At the PBEsol+U+SOC level, orthorhombic EuGe6Pt2Sr in #38 shows a magnetization M of 0.69 μB/atom. At the HSE06 level, tetragonal IrLaOSi in #129 shows a formation enthalpy of -2.00 eV atom⁻¹. According to vdW-DF, Cd2SbAsS4Br2 in Cm has a formation enthalpy of -0.76 eV atom⁻¹. According to r²SCAN, tetragonal Mn3V2 in #139 (at the lattice parameters of V2Ru3) (remark: doubtful) has a mean nearest-neighbour distance of 2.539 Å and an average distance from the Mn site to its first coordination shell of 2.672 Å. According to PBEsol, monoclinic Bi2Rh2SSe in #4 has a bulk modulus of 124 GPa. At the PET-MAD-S 1.6 (machine-learned potential) level, AlB2-type tantalum diboride (-3% uniaxial deformation along [11-20], cell otherwise fixed) (remark: without LO-TO splitting) shows a highest phonon wavenumber at q = 0 (without LO–TO splitting) of 916 cm^-1. According to PBEsol, triclinic AlBr6Rb in #1 has a lowest zone-centre optic mode frequency (negative when imaginary) of 18.11 cm^-1, an average electronic part of the relative permittivity of 3.002 and a long-wavelength index of refraction (isotropic average) of 1.733. According to SOGGA, tetragonal MnPZn in #129 has a computed bandgap energy of 0.00 eV. At the r²SCAN+D3(BJ) level, rhombohedral STeW in #160 (ε_biax = +2% in the (0001) plane) (remark: without LO-TO splitting) shows a highest phonon wavenumber at q = 0 (without LO–TO splitting) of 396 cm^-1. According to PBEsol, HfThI8 in I-4m2 has a bulk modulus of 32 GPa. According to MS2, tetragonal Ag2PbSe2 in #139 (remark: doubtful: the gap is so narrow that the bands may be inverted) has a conduction-band effective mass of 0.06 m_0. According to HSE06, orthorhombic CaInScSe3 in #63 has a computed bandgap energy of 1.76 eV.